Simulation summary

aluminum nitride, (Sc_{Al} + V_{N}) complex, charge -2, spin 1/2, about C1 symmetry, nucleus: Al with 4 N at 1.85 to 1.90 Å, 5.28 Å from the atom with the most spin
functional: DD-PBE0 on HSE06 geometries
quadrupole coupling eQVzz/h of ²⁷Al: -3.60 MHz
net spin on the atom (in its Voronoi cell): 0.009 electrons

alpha-aluminium oxide [R-3c], (C_{Al} + Ga_{Al}) complex, charge +2, spin 1/2, about C1 symmetry, nucleus: Al with 5 O at 1.80 to 1.94 Å, 1.88 Å from the atom with the most spin
functional: PBEsol on HSE06 geometries
quadrupole coupling eQVzz/h of ²⁷Al: 5.87 MHz
net spin on the atom (in its Voronoi cell): -0.002 electrons